Formula	Space group	Case	Theory	Remark	Density of states within about 0.4 eV of the Fermi energy [states/eV per atom]
SnZn2AuSr	I4mm	-	r2SCAN	-	0.346
CrNb3	Fm-3m	neutral Nb-site vacancy (VNb) (next to 4 Cr and 4 Nb), 32-atom simulation cell	r2SCAN	-	1.125
PdHf2	Fd-3m	neutral Pd-site vacancy (VPd), 24-atom simulation cell	r2SCAN+SOC	-	0.991
TaSi2C3	Cmc2_1	-	WC	-	0.265
Al3Cu2Ba	Cmcm	neutral Ba-site vacancy (VBa), 24-atom simulation cell	optPBE-vdW	-	0.342
Au12Cu3Zn	P4/mmm	-	r2SCAN+SOC	-	0.288
AlTa8	I4/mmm	-	v2-sregTM	-	0.991
A15 Cr3Pt	Pm-3n	Mn substituting for Pt, 1 in 8	HISS	doubtful: the cells may differ in a second way, such as a distortion that only some of them made, so their differences needn't come from the stated change	0.633